First-principles data

We ran r2SCAN on TiNiIrZn (space group I-4m2) and found that its phonon-limited resistivity at 300 K is 12 μΩ cm. When pyrite-type copper diselenide is calculated with r2SCAN, the phonon-limited resistivity at 300 K is 55 μΩ cm. We ran r2SCAN on LaAu2 (space group P6/mmm) and found that its phonon-limited resistivity at 300 K is 32 μΩ cm. We ran r2SCAN on ε-nickel nitride and found that its phonon-limited resistivity at 300 K is 29 μΩ cm. In experiments on Ni3N (hexagonal, P6322), the resistivity is 75 μΩ cm. We ran r2SCAN on TiAl<sub>3</sub> (titanium trialuminide) (space group I4/mmm) and found that its phonon-limited resistivity at 300 K is 14 μΩ cm. Experiment gives TiAl3 (phase not stated) a resistivity of 16.5 μΩ cm (fused sample). When Heusler Ni<sub>2</sub>TiGa is calculated with r2SCAN, the phonon-limited resistivity at 300 K is 65 μΩ cm. We ran r2SCAN on ZrRhIn5 (space group P4/mmm) and found that its phonon-limited resistivity at 300 K is 20 μΩ cm. We ran r2SCAN on TmZn<sub>12</sub> (space group I4/mmm) and found that its phonon-limited resistivity at 300 K is 10 μΩ cm. When C40 tantalum disilicide is calculated with r2SCAN, the phonon-limited resistivity at 300 K is 29 μΩ cm. When it is measured, the resistivity is 38 μΩ cm (bulk material, depends strongly on preparation). When PuIr2 (space group Fd-3m) is calculated with PBEsol, the phonon-limited resistivity at 300 K is 140 μΩ cm. We ran PBEsol + SOC on La2RhIrB2N2 (space group P-4m2) and found that its phonon-limited resistivity at 300 K is 23 μΩ cm. When BaPtSn<sub>3</sub> (space group I4mm) is calculated with r2SCAN, the phonon-limited resistivity at 300 K is 22 μΩ cm. We ran PBEsol + SOC on Au<sub>4</sub>Al<sub>3</sub> (space group I4/mmm) and found that its phonon-limited resistivity at 300 K is 21 μΩ cm. When DyOsB<sub>2</sub> (space group Pnma) is calculated with r2SCAN, the phonon-limited resistivity at 300 K is 160 μΩ cm. We ran r2SCAN on LiPtGa<sub>2</sub> (space group Fm-3m) and found that its phonon-limited resistivity at 300 K is 11 μΩ cm. When CaCo<sub>2</sub>Si<sub>2</sub> (space group I4/mmm) is calculated with r2SCAN, the phonon-limited resistivity at 300 K is 12 μΩ cm. When vulcanite CuTe (space group Pmmn) is calculated with PBEsol + SOC, the phonon-limited resistivity at 300 K is 32 μΩ cm. When MoPt<sub>2</sub> (space group Immm) is calculated with PBEsol + SOC, the phonon-limited resistivity at 300 K is 17 μΩ cm. When PuGe<sub>3</sub> (space group Pm-3m) is calculated with PBEsol, the phonon-limited resistivity at 300 K is 61 μΩ cm. We ran PBEsol + SOC on MgTaRuRh (space group F-43m) and found that its phonon-limited resistivity at 300 K is 16 μΩ cm. We ran PBEsol + SOC on LaIr<sub>2</sub>Si<sub>2</sub> (space group P4/nmm) and found that its phonon-limited resistivity at 300 K is 43 μΩ cm. We ran r2SCAN on LaCuSn (space group P6<sub>3</sub>/mmc) and found that its phonon-limited resistivity at 300 K is 33 μΩ cm. When L21 TbPd2Sn is calculated with r2SCAN, the phonon-limited resistivity at 300 K is 120 μΩ cm. We ran PBEsol + SOC on BaPtP (space group P2<sub>1</sub>3) and found that its phonon-limited resistivity at 300 K is 160 μΩ cm.